We ran DFT-PBEsol on TeSe5 [C2, monoclinic] (remark: doubtful: the gap is so narrow that the bands may be inverted) and found that its hole mass (harmonic mean over directions) is 0.170 m_e.

We ran DFT-PBEsol on SnGe5N8 [Pm] (remark: doubtful) and found that its hole mass (harmonic mean over directions) is 4.620 m_e.

We ran DFT-PBEsol on ordered Sn0.5Ge0.5S0.5Se0.5 [Pmc2_1, orthorhombic] and found that its hole mass (harmonic mean over directions) is 0.306 m_e, its shear modulus (Hill average) is 24.95 GPa, its Young's modulus (Hill average) is 61.78 GPa, its Poisson's ratio (Hill average) is 0.238 and its longitudinal speed of sound in a polycrystal is 3.618 km/s.

When K2NaNb3O9 [P3m1, trigonal] is calculated with DFT-PBE (remark: doubtful), the hole mass (harmonic mean over directions) is 1.671 m_e.

When ordered Ga0.8Al0.2P [R3m, rhombohedral] is calculated with DFT (LDA), the hole mass (harmonic mean over directions) is 0.222 m_e.

When ordered Ba0.5Sr0.5Zr0.5Ti0.5O3 [F-43m, cubic] is calculated with DFT-PBE, the hole mass (harmonic mean over directions) is 1.230 m_e.

When Sr2HfTiO6 [I4/m] is calculated with DFT-PBE (remark: doubtful), the hole mass (harmonic mean over directions) is 2.030 m_e.

When BiSb3S2Te4 [Cm] is calculated with DFT-PBE, the hole mass (harmonic mean over directions) is 0.293 m_e.

We ran r2SCAN+rVV10 on Cs4Ag2SbBi [Amm2, orthorhombic] and found that its hole mass (harmonic mean over directions) is 1.544 m_e.

When In2Ga2AlAs2P3 [Cm] is calculated with DFT-PBEsol, the hole mass (harmonic mean over directions) is 0.155 m_e and the energy of mixing from In2Ga2AlP5 and In2Ga2AlAs5 in the Cm structure is 4.342 meV/atom.

When TiBrCl3 [P1, triclinic] is calculated with PBE+D3(BJ) (remark: doubtful), the hole mass (harmonic mean over directions) is 1.978 m_e.

When ordered NaPt2Se1.5S1.5 [Cm, monoclinic] is calculated with DFT-PBE (remark: doubtful), the hole mass (harmonic mean over directions) is 1.074 m_e.